First-principles data

Within optB88-vdW//r²SCAN+rVV10, WCl5 adsorbed on a full inhibitor layer of (dimethylamino)trimethylsilane (bound by SiMe3(NMe2) + H* → SiC3H9* + C2H7N; 2.7 per nm²), less one molecule per cell, on amorphous Al$_2$O$_3$ film surface with an areal OH density of 7.2/nm² (1.11 nm² cell) (remark: not checked against measurements; one patch of a glass that a learned potential made; the slab has a lower form) is found to have an adsorption energy of the intact molecule, negative when bound of -1.69 eV.
The reaction GeCl4 → GeCl3* + Cl* on dried non-crystalline SiO$_2$ featuring exposed, strained Si sites and free OH groups at an areal density of 1.4 nm⁻² (1.45 nm² cell, gas at 10 Pa) was studied in transition-state theory on rev-vdW-DF2//r²SCAN+rVV10 (remark: this method missed its lab check on sticking probabilities; one patch of a glass that a learned potential made; the slab has a lower form; with estimated vibrations), where its lg(k/s⁻¹) for the reaction starting from the adsorbed state, 250 °C equals 7.0.
the reaction SiHCl2* → SiHCl* + Cl* on Si-terminated ZrSi2(021) (axes c < a < b) was studied in optB88-vdW//rev-vdW-DF2 (remark: the same calculation in rev-vdW-DF2 missed its lab check), where its activation energy from the adsorbed reactant equals 0.41 eV.
Within r²SCAN+rVV10, t-phase Hf$_{0.5}$Zr$_{0.5}$O$_2$ (P42/nmc) with 3.12% Zn (cation-site basis) and 1.56% compensating O vacancies (O-site basis) (stress-free, one quasi-random Zr16Hf15ZnO63 cell) is found to have an effective coordination of Zn atoms of 3.6, a mean bond length at Zn sites of 1.969 Å, an effective coordination of Hf atoms of 6.5, a mean bond length at Hf sites of 2.131 Å, an effective coordination of Zr atoms of 6.6 and a mean bond length at Zr sites of 2.152 Å.
Within RPBE on rescaled rev-vdW-DF2 geometries, Si-terminated Mo$_3$Si(110) with subsurface interstitial O (1.5 O atoms/nm², most stable site up to 2.15 Å deep) (remark: the same calculation in rev-vdW-DF2 missed its lab check on pure metals) is found to have an O incorporation energy referenced to gaseous H$_2$O minus H$_2$ (negative means exothermic) of 2.76 eV and a relative energy vs. surface O of 3.05 eV.
Within HSE06 on r²SCAN geometries, an In atom (bonded to 5 O and 1 H; to 6 O without the defect; 1.97 Å from the defect) at an O vacancy holding one H (charge -1; as H on metal; the missing O was bonded to 3 In and 1 Zn; nearest metals In at 1.7 Å, Zn at 2.0 Å, In at 2.5 Å, In at 2.7 Å and In at 2.8 Å) in underdense amorphous InGaZnO$_4$ of density 5.53 g/cm³ (remark: such values missed their lab check, which had only other elements; a learned potential made the glass; it may ionize in a larger cell; metals trap two of the electrons, and in HSE06 such forms are almost never as stable as charge +1) is found to have a ¹¹⁵In NMR quadrupolar coupling parameter C_Q of -176 MHz.
Within PBEsol on HSE06 geometries, tungsten in an interstitial position in GaN (charge +3, spin 1/2, about Cs symmetry, nucleus: W with 5 N at 1.97 to 2.49 Å and 1 Ga at 2.40 Å, part of the defect and with the most spin) (remark: transition-metal guests' couplings missed their lab check; the orbital term is left out, and may be large; the isotropic part lacks core polarization) is found to have a b(¹⁸³W) (hyperfine tensor with A∥ = a + 2b) of -28.5 MHz.
Within rev-vdW-DF2//r²SCAN+rVV10, the reaction Co* + 2 Cl* + THF(g) → Co vacancy + CoCl2(THF)(g) at a top Co atom (originally bonded to 5 Cl) on CoCl$_2$ (10$\bar{1}$4) (1.49 nm² cell) (remark: not checked against measurements) is found to have a total reaction energy per atom removed of 1.23 eV.
Within DFT (LDA), zinc blende Al0.75Sc0.25N with Hf on 12.5% of the cation sites and compensating vacancies on 4.17% of the cation sites (stress-free, one quasi-random Al28Sc12Hf6N48 cell) (remark: the same calculation in HSE06 missed its lab check) is found to have a theoretical energy band gap (counting any defect levels) of 1.57 eV.
the gas-phase dissociation InMe(NCO)⁻ → In(NCO)⁻ + CH3 was studied in ωB97M-V//ωB97X-D3(BJ) (remark: not checked against measurements), where its ΔE$_{diss}$(0 K) equals 2.29 eV.
the reaction MoF6* + H* → MoF5* + HF* on Si-terminated tetragonal MoSi2(112) precovered with 7.3 H per nm² (1.24 nm² cell) was studied in rev-vdW-DF2 (remark: a lower path, on which other bonds change too, may exist), where its d(Mo–F) at the transition state for the bond being cleaved equals 3.65 Å, its F-H bond length in the transition state (forming bond) equals 1.14 Å, its abs(ν$_{imag}$) at the TS, rigid slab equals 680 cm⁻¹, its Q$_{ads}$^TS (Bader, net) equals -1.12 e and its zero-point energy correction to the forward activation energy equals -0.11 eV.
Within scalar-relativistic r²SCAN, the isolated neutral N–Se diatomic system (lowest electronic state found, head-on collision, by centre-of-mass energy) (remark: not checked against measurements) is found to have a minimum internuclear distance at a collision energy of 1 eV of 1.312 Å, a minimum internuclear distance at a collision energy of 3 eV of 1.267 Å, a minimum internuclear distance at a collision energy of 10 eV of 1.167 Å, a minimum internuclear distance at a collision energy of 30 eV of 1.022 Å, a minimum internuclear distance at a collision energy of 100 eV of 0.812 Å and a minimum internuclear distance at a collision energy of 300 eV of 0.591 Å.
Within rev-vdW-DF2, the band of the scissor of BH2 bonded to Si (one mode per cell) at the reacting site after the step BH3(g) → BH2* + H* (at two bonded surface atoms (bare Si and bare Si)) on Si(110) surface with all other sites capped by H (1.3 nm² cell) (remark: not checked against measurements; the product may have lower forms) is found to have an infrared intensity per cell for polarization perpendicular to the surface of 9.8 km/mol.
a tetragonal P4mm BaTiO$_3$(001) ferroelectric capacitor with Pd(001) electrodes under short-circuit boundary conditions (17 cation planes thick, ending in TiO2, fcc Pd strained to fit the film, abrupt single-domain model, planes counted from the interface that the polarization points away from) was studied in r²SCAN+rVV10 (remark: not checked against measurements), where its cation–anion polar displacement along the film normal in cation plane 7 equals 0.11 Å, its cation–anion polar displacement along the film normal in cation plane 8 equals 0.09 Å, its cation–anion polar displacement along the film normal in cation plane 9 equals 0.10 Å, its cation–anion polar displacement along the film normal in cation plane 10 equals 0.09 Å, its cation–anion polar displacement along the film normal in cation plane 11 equals 0.11 Å and its cation–anion polar displacement along the film normal in cation plane 12 equals 0.08 Å.
A free-standing 1.75 nm thick (0001) film of MoP [P-6m2] (11 atomic layers, both faces P-terminated) was studied in PBEsol on rescaled r²SCAN geometries (remark: not checked against measurements), where its excess energy with respect to bulk at 0 K with black P as the reference for surplus atoms equals 0.142 eV per atom and its excess energy per unit nominal surface area at 0 K with black P as the reference for surplus atoms equals 1.40 J/m^2.
Within r²SCAN+rVV10, a C atom (in CH3S; bonded to 3 H and S) of reacted MeSH (split into CH3S (on W) and H (on W)) on clean W(110) (coverage 0.88 per nm²) (remark: other products may be lower) is found to have a bonded C–H distance of 1.09 Å, a bonded C–S distance of 1.83 Å and a height relative to the topmost heavy atom of the surface before adsorption of 3.6 Å.
Within rev-vdW-DF2 on r²SCAN+rVV10 geometries, the reaction Si-H + HF → Si-F + H2 of one molecule with one Si-H bond in silicon-rich amorphous SiN:H network in which H makes up 13% of the atoms (Si$_{52}$N$_{56}$H$_{16}$ cell) (at one 1.48 Å bond picked as typical, with the attacked Si bonded to 1 H, 2 N and 1 Si, and the leaving H to 1 Si) (remark: the same calculation in r2SCAN+rVV10 missed its lab check on reaction energies; the glass is a bond-switching model) is found to have a reaction energy E$_{rxn}$ (w.r.t. the isolated molecule and bare glass, by-product outgassed, negative if downhill) of -1.20 eV.
the gas-phase ion-pair formation e⁻ + AsH(CF3) → As(CF3)⁺ (rearranged) + H⁻ + e⁻ was studied in B2GP-PLYP-D3(BJ)//ωB97X-D3(BJ) (remark: not checked against measurements), where its minimum energy thermochemically required for the reaction at 0 K equals 10.96 eV.
Ag at an W site in a-WSi$_2$ (mean over sites) was studied in RPBE on r²SCAN geometries (remark: not checked against measurements; a learned potential made the glass; other atoms move most in some hops; some hops end in hardly any well; sites were chosen for an easy hop of the host's atom), where its ΔE‡ for the hop into a neighboring W vacancy equals 0.66 eV.
The reaction O-H* + SiMe2(NMe2)2 → O-SiMe2(NMe2)* + HNMe2 (SiMe2(NMe2)2 = bis(dimethylamino)dimethylsilane) on disordered RuO2 layer on Ru(0001), with 3.8 OH per nm² (a model of ruthenium's native oxide) (1.57 nm² cell) was studied in optB88-vdW//r²SCAN+rVV10 (remark: not checked against measurements; its electronic state is in doubt; one patch of a glass that a learned potential made; the gaseous product is hardly bound there), where its E(adsorbed products) − E(separated reactants) equals -1.18 eV.
ScAu [Pm-3m] (r2SCAN structure) was studied in DFT-HSE06 (remark: the lattice has imaginary phonons at 295 K in one or more functionals), where its ballistic conductance per unit area across the (001) plane equals 0.693 ×10¹⁵ S/m², its ballistic conductance per unit area across the (110) plane equals 0.814 ×10¹⁵ S/m² and its ballistic conductance per unit area across the (111) plane equals 0.889 ×10¹⁵ S/m².
A Ga atom (bonded to 5 O at 1.84 to 2.25 Å) in amorphous In-Ga mixed oxide with a molar In-to-Ga ratio of 1:5 (defect-free, quenched sample 2) was studied in LAK on r²SCAN geometries (remark: such values missed their lab check; a learned potential made the glass), where its ⁷¹Ga QCC (C_Q) equals -19.3 MHz.
(cyclopentadienyl)tris(dimethylamido)hafnium adsorbed on a full inhibitor layer of aniline (bound by aniline → C6H6N* + ½ H2; 5.4 per nm²) on clean Cu(111) (1.48 nm² cell) was studied in transition-state theory on optB88-vdW//r²SCAN+rVV10 (remark: not checked against measurements; with estimated vibrations), where its log10 of the first-order rate constant for molecular desorption in s⁻¹ at 150 °C equals 11.0 and its log10 of the first-order rate constant for molecular desorption in s⁻¹ at 250 °C equals 12.5.
Within r²SCAN-D4//PBE0-D3(BJ), the gas-phase reaction Al(NHtBu)3 → Al(NH2)(NHtBu)2 + Me2C=CH2 (remark: not checked against measurements) is found to have an enthalpy of reaction at 298 K of 53.7 kJ mol⁻¹.